First-principles data

AM05 predicts that BaSr2CaSeS3 [Pm] (remark: doubtful) has a mean electron effective mass of 0.41 electron masses.
PBEsol gives AgAs2Sc3Se2 [P-4m2, No. 115] a mean electron effective mass of 1.33 electron masses.